Computed values

When a Ga atom (bonded to 4 O at 1.82 to 1.93 Å) in melt-quenched amorphous InGaZnO4 (quench rate 3 K/ps) (defect-free, quenched sample 2) is calculated with r2SCAN (remark: such values missed their lab check; a learned potential made the glass), the ⁷¹Ga NMR quadrupolar coupling parameter C_Q is 15.6 MHz and the η (EFG) is 0.48.